Relaxed structures from a DFT study of these cases:
- an O vacancy with 2 N in place of 2 O beside it near the interface of amorphous Al2O3 on amorphous SiO2
- an O vacancy near the interface of amorphous Al2O3 on amorphous SiO2

They can include metastable forms and reference structures, such as a clean host or a free molecule. Learned potentials proposed many of the starting structures, and made any amorphous part.

A periodic cell (Al52N2O145Si35, charge +2), relaxed in r2SCAN:
234
Lattice="11 0 0 0 11 0 0 0 24.3453" pbc="T T T"
Al 5.319 0.986 0.149
Al 2.407 8.265 0.063
Al 2.492 2.917 0.223
Si 7.109 7.358 0.237
O 2.905 6.277 0.256
O 1.073 1.916 0.398
Si 8.904 5.098 0.413
O 4.211 8.617 0.375
O 4.057 2.155 0.592
Al 6.027 4.766 0.611
O 2.391 10.192 0.568
Al 0.924 0.157 0.678
Al 10.528 2.773 0.809
O 9.399 1.536 1.085
O 7.672 4.293 1.194
O 6.067 6.497 1.205
Al 9.834 7.705 1.218
O 8.078 8.258 1.229
Al 3.841 9.949 1.583
O 9.546 5.974 1.663
O 1.887 7.902 1.736
O 5.111 0.166 1.766
O 2.632 3.744 1.863
Al 2.405 6.214 2.007
O 5.449 4.093 2.13
Al 4.161 2.956 2.241
O 10.941 3.521 2.368
O 0.638 10.824 2.428
Al 8.478 1.235 2.463
O 10.518 8.517 2.56
O 7.469 10.817 2.75
Al 1.26 9.145 2.841
Al 7.378 9.076 2.755
Al 5.444 6.744 2.938
O 5.773 8.448 2.943
Al 7.125 4.067 3.011
Al 10.336 5.098 3.017
O 7.085 2.233 3.132
O 1.178 5.517 3.081
O 3.042 9.861 3.153
Al 5.92 0.832 3.263
Al 1.478 3.681 3.324
O 3.71 6.37 3.277
O 4.42 1.985 3.691
Al 0.324 0.872 3.78
O 9.629 1.399 3.816
O 8.785 4.199 3.77
O 1.658 1.977 3.943
O 6.428 5.594 3.969
O 8.372 8.416 4.019
O 10.016 6.304 4.248
Al 10.169 8.024 4.28
O 0.959 8.507 4.508
O 2.773 4.036 4.567
Al 3.818 10.322 4.631
O 5.51 10.855 4.737
Al 3.066 5.725 4.895
Al 3.174 2.321 5.047
Al 9.385 2.711 5.006
O 10.919 3.612 5.165
O 0.212 10.897 5.301
Al 9.091 5.342 5.389
O 2.992 0.539 5.623
O 3.521 8.86 5.592
Al 7.858 8.292 5.704
Al 6.228 5.941 5.789
O 4.439 5.67 5.954
O 6.069 7.785 5.974
Al 1.85 8.31 5.968
O 7.924 10.143 5.953
O 8.469 3.799 6.12
O 7.968 6.491 6.113
O 9.757 8.38 6.129
Al 9.586 10.704 6.133
O 2.067 6.604 6.248
Al 6.464 0.086 6.253
O 9.485 1.509 6.4
Al 1.514 0.143 6.473
O 10.324 5.668 6.71
O 6.588 1.674 6.812
Al 10.992 4.1 6.834
Al 4.754 8.564 6.754
O 3.561 2.907 6.861
O 6.193 4.586 7.059
Al 7.251 3.193 7.186
O 1.663 9.565 7.302
Al 4.448 4.452 7.388
O 5.752 9.926 7.37
O 1.178 1.513 7.507
Al 9.871 7.148 7.541
O 1.538 4.282 7.593
O 10.057 10.684 7.818
Al 10.395 1.492 7.995
Al 1.836 5.969 8.019
Al 2.282 2.769 8.146
O 10.23 3.283 8.257
O 0.493 7.284 8.368
O 3.969 8.661 8.42
O 3.56 5.707 8.494
O 8.912 8.415 8.702
O 8.921 5.934 8.858
Al 2.412 9.402 8.917
O 7.658 3.366 8.968
Al 5.504 9.383 9.014
O 4.699 3.658 9.151
Al 9.191 4.238 9.314
Al 9.483 9.963 9.257
Al 7.965 7.22 9.546
O 6.35 8.001 9.709
N 10.709 1.099 9.842
O 2.654 10.922 9.788
Al 6.248 3.678 9.949
O 1.328 5.573 9.921
O 5.413 10.898 9.86
O 1.867 2.712 9.96
Al 4.184 5.226 10.112
Al 0.563 7.144 10.154
O 1.986 8.234 10.232
O 8.313 0.031 10.334
N 10.833 10.462 10.439
O 5.962 5.299 10.594
Al 1.46 1.042 10.71
Al 6.712 0.624 10.845
O 9.653 4.091 10.998
Al 1.581 4.198 10.964
O 4.146 6.832 11.047
Al 4.037 10.828 11.114
Si 9.819 0.624 11.22
O 6.469 2.408 11.24
O 10.311 7.644 11.225
O 7.883 6.875 11.257
Al 5.999 7.004 11.331
O 3.338 4.288 11.489
Si 3.012 7.911 11.518
O 3.777 9.261 11.772
O 2.934 0.897 12.018
O 5.67 0.107 12.164
O 0.287 1.346 12.219
Si 9.133 7.25 12.26
O 8.959 1.081 12.53
O 0.972 4.81 12.484
Si 9.319 4.36 12.569
O 1.99 7.276 12.587
O 7.735 4.045 12.808
O 6.037 7.854 12.843
Si 6.548 3.006 12.858
O 9.482 5.892 13.048
Si 3.634 4.051 13.123
O 5.225 3.845 13.188
O 8.583 8.428 13.222
Si 10.228 1.738 13.426
Si 1.621 5.929 13.47
O 10.044 3.313 13.574
Si 3.007 1.128 13.66
O 2.901 2.743 13.739
Si 5.888 0.325 13.767
O 6.689 1.748 13.856
O 3.081 5.329 13.928
Si 7.061 8.494 13.903
O 4.387 0.562 14.299
O 6.719 10.065 14.277
O 1.844 0.325 14.39
O 0.659 6.349 14.666
O 10.418 1.007 14.82
O 7.071 7.696 15.283
Si 0.759 0.477 15.59
Si 10.993 6.429 16.149
O 0.49 10.1 16.32
O 9.825 5.327 16.383
O 10.301 7.875 16.418
O 1.3 1.565 16.6
Si 6.885 7.777 16.892
O 1.199 6.235 17.183
O 5.398 7.276 17.255
O 7.13 9.345 17.325
Si 10.695 9.138 17.354
O 7.798 6.612 17.527
O 8.182 1.105 17.598
O 1.733 3.761 17.672
Si 8.867 5.422 17.714
O 8.22 3.923 17.907
Si 1.7 2.208 18.016
O 3.193 8.289 17.978
O 9.477 9.905 18.055
Si 7.99 10.521 18.102
Si 1.887 5.244 18.248
O 3.446 5.669 18.289
Si 4.234 7.092 18.329
O 3.166 1.748 18.526
Si 8.009 2.446 18.576
O 0.633 8.673 18.566
O 9.782 5.997 18.923
Si 2.141 8.854 19.066
O 0.639 1.745 19.159
O 6.507 2.224 19.179
O 2.436 10.399 19.307
O 7.272 10.712 19.552
O 1.133 5.257 19.687
Si 3.245 0.705 19.769
O 9.021 2.365 19.855
O 4.76 7.227 19.873
O 4.765 0.361 20.065
Si 6.28 0.893 20.104
Si 10.669 5.705 20.253
O 2.346 7.981 20.406
Si 0.765 1.395 20.759
O 2.378 1.296 21.033
O 9.716 4.66 21.024
Si 3.706 7.451 21.093
O 10.991 0.065 21.229
Si 9.537 3.098 21.22
O 10.948 6.801 21.37
O 6.54 1.262 21.632
O 0.023 2.557 21.602
O 3.441 6.136 21.974
O 4.294 8.604 22.059
O 9.916 8.95 22.114
O 8.47 2.835 22.404
Si 10.101 10.501 22.482
Si 10.982 7.824 22.604
O 8.668 0.229 22.652
Si 7.659 1.48 22.773
O 1.497 8.256 22.967
O 2.474 4.035 23.299
Si 3.45 5.302 23.347
Si 5.046 9.105 23.361
O 5.082 10.678 23.426
O 6.463 8.318 23.5
O 4.967 4.812 23.652
O 7.956 6.141 23.892
O 10.832 10.53 23.904
O 10.416 7.293 24.03
O 6.846 1.694 24.16
O 10.008 4.136 24.188

A periodic cell (Al52N2O145Si35, charge +2), relaxed in r2SCAN:
234
Lattice="11 0 0 0 11 0 0 0 24.3453" pbc="T T T"
Al 2.402 8.343 0.042
Al 5.316 1.024 0.13
Al 2.492 2.95 0.152
O 2.871 6.343 0.191
Si 7.116 7.426 0.225
O 4.203 8.685 0.349
O 1.062 1.96 0.374
Si 8.906 5.168 0.408
O 4.055 2.199 0.541
Al 6.008 4.824 0.571
O 2.382 10.258 0.572
Al 0.912 0.211 0.718
Al 10.531 2.838 0.794
O 9.398 1.591 1.034
O 7.662 4.359 1.155
O 6.064 6.553 1.165
Al 9.839 7.755 1.22
O 8.084 8.312 1.233
Al 3.833 10 1.581
O 5.111 0.202 1.731
O 9.534 6.033 1.672
O 1.849 7.952 1.696
O 2.613 3.785 1.785
Al 2.38 6.265 1.939
O 5.437 4.139 2.079
Al 4.146 3.006 2.197
O 10.928 3.591 2.35
Al 8.484 1.285 2.43
O 0.634 10.864 2.466
O 10.494 8.566 2.569
O 7.48 10.867 2.712
Al 7.392 9.129 2.777
Al 1.252 9.18 2.838
Al 5.437 6.781 2.897
Al 7.115 4.119 2.985
Al 10.329 5.158 3.023
O 5.799 8.473 2.951
O 7.088 2.286 3.092
O 1.189 5.568 3.067
O 3.049 9.867 3.147
Al 5.913 0.884 3.228
Al 1.485 3.702 3.247
O 3.697 6.423 3.177
O 4.401 2.018 3.629
O 9.646 1.463 3.763
O 8.778 4.255 3.758
Al 0.305 0.87 3.862
O 1.617 2.015 3.936
O 6.396 5.629 3.931
O 8.373 8.519 4.089
O 10.024 6.355 4.27
Al 10.149 8.08 4.298
O 2.784 4.065 4.45
O 0.92 8.57 4.5
Al 3.843 10.301 4.639
O 5.525 10.874 4.656
Al 3.012 5.764 4.762
Al 3.152 2.342 4.994
Al 9.337 2.724 4.993
O 10.863 3.622 5.237
Al 9.087 5.361 5.396
O 0.198 10.908 5.418
O 2.979 0.535 5.585
O 3.475 8.819 5.555
O 4.375 5.726 5.84
Al 6.18 5.982 5.763
Al 7.799 8.304 5.76
Al 1.814 8.337 5.947
O 7.928 6.507 6.03
O 8.409 3.816 6.104
O 1.986 6.607 6.141
O 6.031 7.799 6.089
O 7.867 10.112 6.133
Al 6.398 0.115 6.238
O 9.78 8.468 6.231
O 9.413 1.443 6.312
Al 9.576 10.57 6.308
Al 1.566 0.142 6.535
O 6.501 1.748 6.659
O 3.492 2.959 6.718
O 10.3 5.712 6.728
Al 4.641 8.536 6.806
Al 10.985 4.151 6.882
O 6.086 4.632 7.042
Al 7.146 3.237 7.13
O 5.41 10.063 7.195
Al 4.332 4.532 7.278
O 1.637 9.531 7.354
O 1.185 1.523 7.559
O 1.516 4.282 7.678
Al 9.908 7.16 7.673
Al 10.383 1.589 7.773
Al 1.881 5.987 7.863
O 9.946 10.895 8.098
Al 2.431 2.806 8.231
O 10.124 3.261 8.242
O 3.556 5.825 8.387
O 0.552 7.059 8.502
O 3.966 8.644 8.471
O 8.806 5.933 8.765
O 8.991 8.417 8.793
O 7.46 3.4 8.933
Al 5.62 9.579 8.904
O 4.259 3.569 9.03
Al 2.416 9.306 8.993
O 7.184 10.547 9.04
Al 9.026 4.242 9.268
Al 8.878 10.129 9.256
Al 7.885 7.24 9.487
O 6.28 7.995 9.658
Al 5.897 3.618 9.8
O 4.99 10.949 9.821
O 1.776 2.573 9.926
O 2.518 10.76 9.999
Al 3.738 5.248 10.158
O 1.707 5.399 10.207
Al 0.714 6.884 10.292
O 1.957 8.18 10.341
Al 6.635 0.472 10.531
O 5.637 5.219 10.456
N 0.115 10.887 10.673
Al 1.623 1.085 10.915
O 9.809 4.155 10.85
O 6.179 2.271 11.008
N 8.579 10.974 10.953
O 4.037 6.811 11.15
O 7.822 6.736 11.161
Al 5.896 6.916 11.232
O 10.342 7.383 11.211
Al 1.448 3.873 11.25
Al 4.036 10.673 11.253
O 3.273 4.033 11.637
Si 2.943 7.892 11.673
Si 9.937 10.911 11.862
O 5.801 10.846 12.011
O 3.096 0.898 12.126
O 3.647 9.225 12.085
O 0.833 2.212 12.203
O 7.641 3.964 12.226
Si 9.091 7.072 12.168
Si 9.226 4.275 12.375
Si 6.518 2.895 12.557
O 0.877 4.781 12.662
O 1.907 7.22 12.693
O 6.086 7.734 12.797
O 9.32 5.742 13.038
O 8.641 8.316 13.109
O 5.307 3.731 13.202
Si 3.704 3.95 13.226
O 10.138 0.516 13.302
O 9.707 3.144 13.401
O 6.955 1.627 13.462
Si 10.831 2.029 13.502
Si 6.127 0.217 13.561
Si 1.628 5.862 13.577
Si 3.253 1.07 13.769
Si 7.128 8.394 13.827
O 3.099 2.658 14.003
O 3.114 5.26 13.973
O 4.697 0.521 14.241
O 6.939 9.994 14.167
O 2.126 0.209 14.517
O 0.712 6.326 14.79
O 0.341 1.956 15.013
O 7.141 7.69 15.271
Si 1.121 0.701 15.708
Si 0.013 6.525 16.225
O 0.184 10.496 16.176
O 9.808 5.461 16.448
O 10.424 8.032 16.377
O 1.972 1.27 16.922
Si 6.903 7.826 16.873
O 5.425 7.271 17.214
Si 10.704 9.37 17.248
O 1.156 6.284 17.323
O 7.095 9.409 17.307
O 8.185 1.165 17.628
O 7.827 6.725 17.609
O 1.762 3.735 17.691
Si 8.865 5.505 17.779
O 3.244 8.333 17.902
O 8.227 3.994 17.966
O 9.443 9.924 18.07
Si 7.975 10.566 18.101
Si 1.939 2.23 18.21
Si 1.901 5.234 18.279
O 3.453 5.693 18.276
Si 4.25 7.116 18.284
O 0.762 9.029 18.397
Si 8.035 2.503 18.612
O 3.342 2.037 18.991
O 9.791 6.027 19.006
Si 2.244 9.005 18.973
O 6.544 2.264 19.243
O 0.779 1.725 19.25
O 2.674 10.514 19.261
O 7.301 10.747 19.578
O 1.163 5.209 19.733
O 4.749 7.281 19.836
O 9.07 2.414 19.884
Si 3.357 0.761 19.997
Si 6.355 0.934 20.178
O 4.86 0.371 20.293
Si 10.716 5.705 20.295
O 2.346 8.104 20.32
Si 0.804 1.354 20.846
Si 3.681 7.528 21.04
O 9.78 4.672 21.105
O 10.924 0.07 21.27
O 2.376 1.141 21.259
Si 9.603 3.106 21.264
O 0.011 6.826 21.386
O 6.652 1.36 21.682
O 0.083 2.553 21.652
O 3.383 6.208 21.912
O 4.289 8.646 22.037
O 9.891 8.942 22.159
O 8.582 2.826 22.484
Si 10.078 10.492 22.539
Si 0.009 7.848 22.615
O 8.648 0.199 22.765
Si 7.719 1.513 22.867
O 1.506 8.362 22.931
O 2.478 4.083 23.239
Si 3.431 5.369 23.285
Si 5.045 9.162 23.332
O 5.097 10.736 23.376
O 6.467 8.385 23.488
O 4.956 4.904 23.6
O 7.992 6.231 23.877
O 10.827 10.519 23.957
O 10.485 7.318 24.055
O 6.858 1.742 24.217
O 10.025 4.218 24.189

A periodic cell (Al52N2O145Si35, charge +2), relaxed in r2SCAN:
234
Lattice="11 0 0 0 11 0 0 0 24.3453" pbc="T T T"
Al 2.4 8.404 0.036
Al 5.346 1.028 0.119
Al 2.486 2.929 0.131
O 2.878 6.364 0.193
Si 7.106 7.442 0.231
O 4.195 8.734 0.35
O 1.033 1.964 0.353
Si 8.883 5.181 0.398
O 4.064 2.189 0.497
Al 5.987 4.84 0.566
O 2.365 10.304 0.576
Al 0.868 0.225 0.739
Al 10.513 2.833 0.818
O 7.64 4.37 1.131
O 9.443 1.558 1.174
O 6.05 6.567 1.167
Al 9.832 7.792 1.203
O 8.074 8.333 1.234
O 9.531 6.069 1.633
Al 3.822 10.049 1.587
O 5.131 0.223 1.727
O 1.858 8.002 1.686
O 2.61 3.716 1.774
Al 2.379 6.322 1.927
O 5.423 4.134 2.063
Al 4.157 2.973 2.165
O 10.894 3.565 2.388
O 0.61 10.877 2.491
Al 8.499 1.288 2.562
O 10.503 8.555 2.573
Al 7.398 9.122 2.813
O 7.49 10.863 2.767
O 1.158 5.55 2.937
Al 5.419 6.792 2.904
Al 1.256 9.203 2.852
Al 7.107 4.132 2.979
Al 10.311 5.181 2.969
O 5.8 8.474 2.971
O 7.088 2.303 3.101
Al 1.496 3.7 3.21
O 3.674 6.439 3.189
O 3.052 9.902 3.155
Al 5.92 0.89 3.25
O 4.405 2.023 3.622
O 8.743 4.447 3.678
Al 0.314 0.865 3.909
O 1.624 2.018 3.922
O 6.348 5.62 3.926
O 9.604 1.387 3.959
O 8.387 8.44 4.086
O 10.152 6.306 4.317
Al 10.175 8.045 4.303
O 2.746 4.093 4.45
O 0.937 8.568 4.497
Al 3.865 10.287 4.664
O 5.545 10.857 4.657
Al 3.04 5.774 4.796
Al 3.158 2.347 4.979
Al 9.423 2.408 5.389
O 10.851 3.427 5.366
Al 9.135 5.226 5.354
O 3.49 8.761 5.515
O 0.225 10.905 5.46
O 2.988 0.537 5.58
Al 6.226 5.949 5.753
Al 7.861 8.242 5.78
O 4.404 5.756 5.863
O 8.391 3.677 6.048
O 7.994 6.419 5.992
Al 1.821 8.329 5.951
O 6.1 7.744 6.14
O 1.987 6.595 6.15
O 9.828 8.387 6.213
O 7.941 10.053 6.15
Al 6.447 0.036 6.254
Al 9.676 10.454 6.459
Al 1.596 0.156 6.567
O 6.548 1.689 6.595
O 9.515 1.279 6.731
O 3.541 2.963 6.679
O 10.298 5.559 6.738
Al 4.64 8.441 6.775
Al 0.01 4.005 6.99
O 6.115 4.598 7.011
Al 7.134 3.176 7.136
O 5.358 10.004 7.12
Al 4.362 4.531 7.275
O 1.665 9.521 7.335
Al 9.854 7.032 7.635
O 1.279 1.463 7.688
O 1.572 4.247 7.677
Al 1.869 5.959 7.877
Al 2.528 2.795 8.221
O 10.077 10.559 8.25
Al 10.52 1.387 8.316
O 10.174 3.186 8.348
O 3.564 5.81 8.381
O 3.941 8.606 8.438
O 0.498 7.015 8.472
O 8.814 8.272 8.634
O 8.77 5.821 8.753
Al 5.573 9.548 8.841
O 7.111 10.58 8.849
O 7.456 3.346 8.929
O 4.313 3.546 8.984
Al 2.419 9.33 8.983
Al 8.703 9.956 9.171
Al 9.036 4.157 9.291
Al 7.786 7.108 9.43
O 6.236 7.978 9.636
Al 5.909 3.599 9.811
O 4.967 10.885 9.797
O 1.932 2.686 9.927
O 2.426 10.77 9.998
Al 3.757 5.28 10.149
N 10.803 1.019 10.25
O 1.703 5.443 10.185
Al 0.67 6.904 10.258
O 1.923 8.189 10.315
O 5.644 5.228 10.431
Al 6.61 0.361 10.489
Al 1.661 1.178 10.821
O 9.798 4.157 10.877
N 8.402 10.696 10.902
O 6.186 2.246 11.001
O 7.786 6.742 11.141
O 4.02 6.837 11.126
Al 1.494 3.938 11.24
Al 5.873 6.943 11.233
O 10.295 7.426 11.156
Al 3.983 10.684 11.215
Si 9.728 0.466 11.4
O 3.312 4.104 11.633
Si 2.914 7.911 11.65
O 5.729 10.855 12.001
O 3.095 0.945 12.086
Si 9.055 7.123 12.137
O 3.602 9.247 12.066
O 0.916 2.312 12.184
O 7.643 3.944 12.246
Si 9.213 4.323 12.389
Si 6.521 2.861 12.548
O 0.911 4.83 12.652
O 1.907 7.255 12.704
O 6.031 7.725 12.803
O 10.081 0.696 12.925
O 9.316 5.796 13.011
O 8.581 8.3 13.126
O 5.314 3.694 13.211
Si 3.721 3.974 13.226
O 6.981 1.592 13.438
Si 10.835 2.086 13.42
O 9.768 3.258 13.442
Si 6.098 0.21 13.538
Si 1.657 5.897 13.583
Si 3.248 1.103 13.729
Si 7.085 8.387 13.824
O 3.064 2.69 13.979
O 3.143 5.288 13.978
O 4.689 0.587 14.232
O 6.86 9.976 14.179
O 2.135 0.203 14.459
O 0.74 6.325 14.807
O 0.264 1.844 14.933
O 7.095 7.676 15.27
Si 1.111 0.652 15.643
O 0.212 10.432 16.136
Si 0.019 6.509 16.228
O 9.819 5.439 16.444
O 10.405 8.002 16.392
O 1.935 1.275 16.852
Si 6.891 7.818 16.867
O 5.424 7.25 17.24
Si 10.702 9.35 17.233
O 1.153 6.28 17.341
O 7.09 9.4 17.308
O 8.179 1.165 17.604
O 7.833 6.724 17.596
O 1.739 3.726 17.672
Si 8.867 5.502 17.764
O 8.22 3.996 17.946
O 3.223 8.29 17.893
O 9.446 9.937 18.04
Si 7.973 10.566 18.079
Si 1.921 2.21 18.155
Si 1.893 5.215 18.282
O 3.449 5.662 18.293
Si 4.241 7.088 18.296
O 0.75 9.024 18.399
Si 8.034 2.504 18.583
O 3.333 2.017 18.923
O 9.785 6.021 19.001
Si 2.237 8.99 18.957
O 0.774 1.686 19.203
O 6.543 2.27 19.216
O 2.696 10.497 19.212
O 7.309 10.755 19.561
O 1.151 5.183 19.734
O 4.731 7.277 19.847
Si 3.361 0.755 19.944
O 9.073 2.421 19.854
Si 6.357 0.942 20.15
O 4.863 0.38 20.265
Si 10.71 5.702 20.289
O 2.334 8.117 20.322
Si 0.814 1.362 20.807
Si 3.665 7.535 21.049
O 9.758 4.682 21.103
O 2.383 1.135 21.208
Si 9.616 3.109 21.23
O 10.915 0.112 21.287
O 0.021 6.819 21.382
O 0.118 2.593 21.585
O 6.655 1.384 21.65
O 3.356 6.216 21.914
O 4.279 8.654 22.042
O 9.919 8.956 22.11
O 8.629 2.788 22.467
Si 10.074 10.498 22.541
Si 0.025 7.861 22.594
O 8.627 0.172 22.754
Si 7.722 1.502 22.838
O 1.519 8.378 22.917
O 2.463 4.095 23.248
Si 3.417 5.381 23.289
Si 5.046 9.18 23.328
O 5.121 10.753 23.351
O 6.458 8.393 23.487
O 4.946 4.918 23.587
O 7.984 6.254 23.867
O 10.481 7.365 24.034
O 10.802 10.508 23.968
O 6.885 1.749 24.194
O 9.999 4.205 24.209

A periodic cell (Al52N2O145Si35, charge +2), relaxed in r2SCAN:
234
Lattice="11 0 0 0 11 0 0 0 24.3453" pbc="T T T"
Al 2.453 8.29 0.035
Al 5.381 0.95 0.142
Al 2.563 2.901 0.155
O 2.924 6.3 0.191
Si 7.179 7.335 0.256
O 1.141 1.913 0.388
Si 8.963 5.067 0.419
O 4.263 8.613 0.385
O 4.108 2.114 0.551
Al 6.074 4.737 0.581
O 2.452 10.205 0.564
Al 0.981 0.156 0.668
Al 10.603 2.741 0.835
O 9.525 1.488 1.227
O 7.724 4.27 1.183
O 6.12 6.465 1.193
Al 9.903 7.669 1.256
O 8.14 8.208 1.287
Al 3.881 9.941 1.593
O 9.616 5.931 1.671
O 1.921 7.923 1.71
O 5.17 0.137 1.761
O 2.709 3.736 1.789
Al 2.447 6.234 1.939
O 5.512 4.035 2.09
Al 4.215 2.914 2.201
O 0.017 3.458 2.411
O 0.696 10.818 2.425
Al 8.539 1.171 2.545
O 10.565 8.483 2.608
Al 7.451 9.032 2.814
O 7.517 10.773 2.769
Al 5.494 6.695 2.914
Al 1.305 9.138 2.857
Al 7.176 4.029 3.001
Al 10.407 5.052 3.02
O 1.242 5.506 3.019
O 5.866 8.379 3.012
O 7.161 2.193 3.156
Al 1.601 3.682 3.248
O 3.749 6.378 3.197
O 3.117 9.832 3.182
Al 5.968 0.81 3.255
O 4.493 1.955 3.659
Al 0.443 0.9 3.761
O 8.857 4.129 3.751
O 1.766 1.996 3.904
O 6.448 5.537 3.943
O 9.634 1.206 4.024
O 8.461 8.521 4.142
O 10.09 6.251 4.251
Al 10.253 7.974 4.347
O 2.871 4.048 4.479
O 1.02 8.537 4.532
Al 3.916 10.267 4.672
O 5.627 10.801 4.724
Al 3.087 5.746 4.802
Al 3.265 2.331 5.032
Al 9.4 2.715 5.051
O 10.928 3.587 5.213
O 0.425 10.967 5.293
Al 9.197 5.243 5.39
O 3.111 0.528 5.636
O 3.635 8.811 5.654
Al 6.259 5.917 5.776
Al 7.981 8.128 5.79
Al 9.776 0.037 5.945
O 4.457 5.739 5.868
O 7.999 6.349 6
Al 1.934 8.322 5.977
O 8.395 3.764 6.092
O 2.041 6.585 6.146
O 6.188 7.761 6.173
O 9.838 8.148 6.179
Al 6.514 0.088 6.252
O 8.137 10.167 6.291
O 9.653 1.657 6.536
Al 1.658 0.155 6.56
O 6.638 1.695 6.695
O 3.623 2.966 6.749
O 10.349 5.498 6.761
Al 0.025 3.926 6.946
Al 4.819 8.545 6.91
O 6.134 4.62 7.11
Al 7.19 3.218 7.2
Al 4.375 4.575 7.322
O 1.753 9.528 7.341
O 5.78 9.985 7.358
O 1.347 1.52 7.616
O 1.59 4.236 7.649
Al 9.885 6.937 7.615
O 10.262 10.653 7.679
Al 1.847 5.951 7.87
Al 8.797 9.86 8.027
Al 10.596 1.414 8.207
Al 2.546 2.825 8.263
O 10.217 3.21 8.414
O 3.55 5.883 8.395
O 8.757 8.199 8.42
O 0.498 7.021 8.475
O 4.065 8.803 8.545
O 8.812 5.824 8.837
O 7.442 3.36 9.018
Al 2.458 9.4 8.999
O 4.304 3.644 9.076
Al 5.692 9.618 9.083
O 7.61 10.565 9.134
Al 9.052 4.153 9.361
Al 7.857 7.153 9.498
O 6.311 8.062 9.727
O 5.118 0.057 9.905
Al 5.913 3.77 9.868
N 10.785 0.799 9.992
O 1.901 2.709 9.956
O 2.49 10.869 9.978
Al 3.712 5.346 10.186
O 1.693 5.467 10.188
Al 0.662 6.947 10.264
O 1.917 8.245 10.283
N 7.926 0.214 10.399
O 5.64 5.369 10.467
Al 1.475 1.198 10.791
Si 9.469 0.65 10.893
Al 6.314 0.872 10.909
O 9.57 4.13 11.02
O 10.249 7.504 11.109
O 7.78 6.791 11.207
O 3.994 6.899 11.164
Al 3.877 10.802 11.243
O 6.058 2.604 11.267
Al 1.477 3.943 11.271
Al 5.866 7.031 11.284
Si 2.876 7.973 11.646
O 3.271 4.175 11.718
O 3.591 9.308 12.021
O 5.5 0.105 12.226
O 2.95 0.992 12.152
O 0.717 2.26 12.158
Si 9.05 7.246 12.167
O 9.4 1.051 12.424
Si 9.153 4.447 12.561
O 0.817 4.902 12.597
O 7.547 4.193 12.66
O 1.81 7.331 12.652
O 6 7.89 12.807
Si 6.391 3.145 12.868
O 9.351 5.957 13.075
O 8.54 8.479 13.083
Si 10.496 2.018 13.239
Si 3.552 4.086 13.346
O 5.152 3.93 13.496
O 9.784 3.397 13.594
Si 1.486 5.992 13.562
O 6.774 1.782 13.656
Si 5.914 0.383 13.774
Si 3.072 1.177 13.799
Si 7.053 8.538 13.835
O 2.873 2.77 14.015
O 2.937 5.396 14.059
O 6.761 10.118 14.234
O 4.497 0.721 14.447
O 2.003 0.212 14.49
O 10.73 1.268 14.622
O 0.53 6.469 14.737
O 7.1 7.771 15.245
Si 0.826 0.536 15.56
Si 10.898 6.515 16.219
O 0.255 10.225 16.245
O 9.756 5.387 16.45
O 10.198 7.948 16.513
O 1.41 1.514 16.663
Si 6.861 7.844 16.851
O 1.124 6.312 17.23
O 5.359 7.341 17.175
O 7.095 9.411 17.314
Si 10.621 9.252 17.372
O 8.119 1.169 17.633
O 1.686 3.808 17.644
O 7.737 6.685 17.555
Si 8.794 5.489 17.768
O 3.173 8.351 17.943
Si 1.714 2.263 18.042
O 8.144 3.991 17.965
Si 7.933 10.578 18.127
Si 1.847 5.29 18.234
O 3.407 5.726 18.247
O 9.421 9.975 18.15
Si 4.209 7.144 18.267
O 0.641 8.825 18.533
O 3.178 1.889 18.632
Si 7.959 2.506 18.614
O 9.71 6.048 18.989
Si 2.149 8.943 19.039
O 0.635 1.805 19.178
O 6.469 2.281 19.245
O 2.471 10.486 19.27
O 7.212 10.754 19.578
O 1.106 5.282 19.683
Si 3.236 0.784 19.817
O 4.753 7.269 19.811
O 8.993 2.421 19.881
O 4.739 0.425 20.162
Si 6.254 0.944 20.156
Si 10.656 5.742 20.272
O 2.368 8.073 20.389
Si 0.737 1.41 20.765
Si 3.72 7.481 21.049
O 2.339 1.308 21.088
O 9.742 4.692 21.085
O 10.97 0.058 21.19
Si 9.525 3.133 21.247
O 10.972 6.84 21.38
O 10.987 2.541 21.641
O 6.546 1.302 21.684
O 3.45 6.143 21.908
O 4.353 8.564 22.073
O 9.909 8.961 22.166
O 8.461 2.887 22.443
Si 10.119 10.521 22.477
Si 0.008 7.852 22.621
O 8.701 0.273 22.67
Si 7.683 1.511 22.799
O 1.522 8.309 22.954
O 2.532 4.034 23.248
Si 3.487 5.318 23.288
Si 5.112 9.077 23.366
O 5.163 10.649 23.413
O 6.535 8.304 23.528
O 5.005 4.843 23.625
O 8.037 6.129 23.901
O 10.884 10.577 23.881
O 10.487 7.3 24.058
O 6.907 1.689 24.213
O 10.072 4.094 24.219
